Calculated properties

Task: estimate the r²SCAN+rVV10 result for BeSn(PO4)2 in P-4.
Answer: lowest zone-center optical phonon frequency 40 cm^-1 and top of the phonon spectrum at Γ with the LO–TO correction applied 1240 cm^-1

Q: What does r²SCAN+rVV10 give for NaTl2ScF6 in Fm-3m?
A: The lowest zone-center optical phonon frequency is 45 cm^-1 and the top of the phonon spectrum at Γ with the LO–TO correction applied is 540 cm^-1.

Task: estimate the r²SCAN+rVV10 result for Ag2IF·H2O in P21.
Answer: lowest zone-center optical phonon frequency 22 cm^-1, top of the phonon spectrum at Γ with the LO–TO correction applied 3229 cm^-1 and average polar-mode frequency ⟨ω⟩ 84 cm^-1

Task: estimate the r²SCAN+rVV10 result for NaMgCl3 in R3c.
Answer: lowest zone-center optical phonon frequency 92 cm^-1, top of the phonon spectrum at Γ with the LO–TO correction applied 353 cm^-1 and average polar-mode frequency ⟨ω⟩ 170 cm^-1

Task: estimate the r²SCAN+rVV10 result for NaAsS2 in P2_1/c.
Answer: lowest zone-center optical phonon frequency 29 cm^-1 and top of the phonon spectrum at Γ with the LO–TO correction applied 430 cm^-1

Q: What does r²SCAN+rVV10 give for Ga2As2Te5 in P-3m1?
A: The lowest zone-center optical phonon frequency is 17 cm^-1 and the top of the phonon spectrum at Γ with the LO–TO correction applied is 289 cm^-1.

Q: What does DFT (PBE) give for BaBi in P6_3/mmc?
A: The lowest zone-center optical phonon frequency is -71 cm^-1 and the highest Γ-point phonon frequency without LO–TO splitting is 91 cm^-1.

Q: What does r²SCAN+rVV10 give for double perovskite Cs2NaScCl6 in Fm-3m?
A: The lowest zone-center optical phonon frequency is 49 cm^-1 and the top of the phonon spectrum at Γ with the LO–TO correction applied is 351 cm^-1.